Computed values

1. Ta-Nb-W-Mo compound TaNb2W4Mo (space group Pmmm, #47), point defect Ti_Nb, substitution level 1/8: r²SCAN+SOC (remark: doubtful: it includes the strain energy of another functional's geometry) substitutional energy 0.11 eV